Ru-rich (1 0 0) antiphase boundary with displacement vector 1/2[1 $\bar{1}$ 1] in CsCl-type RuAl; r²SCAN; excess volume per area (against the perfect crystal with as many atoms) 0.14 Å; shortest Al-Al contact 2.91 Å; shortest Al–Ru interatomic distance 2.53 Å; shortest Ru-Ru contact 2.62 Å
asymmetric 82° ($\bar{1}$ 3 $\bar{2}$)/($\bar{1}$ 0 1) GB in C54-phase TiSi$_{2}$, axes chosen with a < b < c; r²SCAN (remark: a lower structure may exist); excess volume divided by interface area, δV 0.04 Å; shortest Si-Si contact 2.42 Å; shortest Si–Ti interatomic distance 2.44 Å; shortest Ti-Ti contact 2.93 Å
asymmetric 43.2° grain boundary (5 -8 4)/(-10 -2 1) (Σ35) in fluorite NiSi2; r²SCAN; excess volume divided by interface area, δV 0.43 Å; shortest Si-Si contact 2.27 Å; shortest Si–Ni interatomic distance 2.23 Å; shortest Ni-Ni contact 2.49 Å
asymmetric 86° GB in hcp Ru with (8 $\bar{9}$ 1 5) of one grain parallel to (4 $\bar{3}$ $\bar{1}$ $\bar{1}$5) of the other; r²SCAN; excess volume divided by interface area, δV 0.33 Å; shortest Ru-Ru contact 2.38 Å
asymmetric 41.0° grain boundary (1 -11 7)/(3 -3 1) (Σ57) in fcc Ir; r²SCAN; excess volume divided by interface area, δV 0.41 Å; shortest Ir-Ir contact 2.39 Å
asymmetric [110] tilt grain boundary in fcc Cu with misorientation angle 78.6° and boundary planes (0 0 1)/($\bar{7}$ 7 2); r²SCAN (remark: a lower structure may exist; may depend on the cell's size); excess volume divided by interface area, δV 0.20 Å; shortest Cu-Cu contact 2.38 Å
the asymmetric 45.0° grain boundary (4 -4 1)/(-1 -14 10) (Σ99) in L12 Al3Sc; r²SCAN; excess volume divided by interface area, δV 0.50 Å; shortest Al-Al contact 2.51 Å; shortest Al–Sc interatomic distance 2.73 Å; shortest Sc-Sc contact 3.05 Å
asymmetric 48.2° grain boundary (5 -7 1)/(-1 -1 1) (Σ15) in bcc W; r²SCAN; excess volume divided by interface area, δV 0.28 Å; shortest W-W contact 2.46 Å
24.7° [110] ($\bar{6}$ 6 5)/($\bar{7}$ 7 1) ATGB in NiAl (CsCl structure); r²SCAN (remark: a lower structure may exist); excess volume divided by interface area, δV 0.37 Å; shortest Al-Al contact 2.60 Å; shortest Al–Ni interatomic distance 2.26 Å; shortest Ni-Ni contact 2.33 Å
asymmetric 43.2° grain boundary (5 -8 4)/(-10 -2 1) (Σ35) in fcc Al; r²SCAN (remark: a lower structure may exist); excess volume divided by interface area, δV 0.41 Å; shortest Al-Al contact 2.58 Å
asymmetric 48.2° grain boundary (5 -7 1)/(-1 -1 1) (Σ15) in L12 Zr3Al; r²SCAN; excess volume divided by interface area, δV 0.13 Å; shortest Al-Al contact 2.64 Å; shortest Al–Zr interatomic distance 2.78 Å; shortest Zr-Zr contact 2.77 Å
asymmetric 52.2° grain boundary (3 -4 0)/(2 -11 10) (Σ75) in fcc Rh; r²SCAN; excess volume divided by interface area, δV 0.29 Å; shortest Rh-Rh contact 2.46 Å
asymmetric 52.2° grain boundary (3 -4 0)/(2 -11 10) (Σ75) in fcc Au; r²SCAN (remark: may depend on the cell's size); excess volume divided by interface area, δV 0.33 Å; shortest Au-Au contact 2.69 Å
W-rich antiphase boundary on (0 0 1) with displacement vector 1/3[0 0 -1] in C11b WSi2; r²SCAN; excess volume per area (against the perfect crystal with as many atoms) 0.35 Å; shortest Si-Si contact 2.58 Å; shortest Si–W interatomic distance 2.57 Å; shortest W-W contact 2.84 Å
the antiphase boundary on (0 1 1) with displacement vector 1/2[1 0 0] in fluorite PtAl2; r²SCAN; excess volume divided by interface area, δV 0.06 Å; shortest Al-Al contact 2.89 Å; shortest Al–Pt interatomic distance 2.48 Å; shortest Pt-Pt contact 2.92 Å
asymmetric 44.4° grain boundary (1 -11 5)/(-1 -1 1) (Σ21) in CsCl-type RhAl; r²SCAN; excess volume divided by interface area, δV 0.42 Å; shortest Al-Al contact 2.51 Å; shortest Al–Rh interatomic distance 2.31 Å; shortest Rh-Rh contact 2.66 Å
non-symmetric 52° GB on ($\bar{8}$ $\bar{3}$ 1)_1/(4 1 1)_2 in the θ phase of CuAl$_{2}$; r²SCAN; excess volume divided by interface area, δV 0.01 Å; shortest Al-Al contact 2.59 Å; shortest Al–Cu interatomic distance 2.37 Å; shortest Cu-Cu contact 2.38 Å
C11b MoSi$_{2}$ grain boundary (asymmetric, 47°, planes ($\bar{3}$ 7 $\bar{6}$)/($\bar{3}$ 1 $\bar{6}$)); r²SCAN (remark: a lower structure may exist); excess volume divided by interface area, δV 0.38 Å; shortest Si-Si contact 2.32 Å; shortest Si–Mo interatomic distance 2.41 Å; shortest Mo-Mo contact 3.01 Å
the asymmetric 67° grain boundary (1 -2 0)/(-1 -4 2) in MnP-type RhSi; r²SCAN; excess volume divided by interface area, δV 0.22 Å; shortest Si-Si contact 2.31 Å; shortest Si–Rh interatomic distance 2.29 Å; shortest Rh-Rh contact 2.78 Å
the asymmetric 61.9° grain boundary (1 -5 5)/(-7 -1 1) (Σ17) in L12 Al3Li; r²SCAN; excess volume divided by interface area, δV 0.18 Å; shortest Li-Li contact 2.73 Å; shortest Li–Al interatomic distance 2.65 Å; shortest Al-Al contact 2.67 Å
the asymmetric 71° grain boundary (0 0 1)/(-2 0 1) in δ-Ni2Si; r²SCAN; excess volume divided by interface area, δV 0.16 Å; shortest Si-Si contact 3.01 Å; shortest Si–Ni interatomic distance 2.16 Å; shortest Ni-Ni contact 2.43 Å
asymmetric 44.4° grain boundary (1 -11 5)/(-1 -1 1) (Σ21) in bcc Mo; r²SCAN; excess volume divided by interface area, δV 0.25 Å; shortest Mo-Mo contact 2.44 Å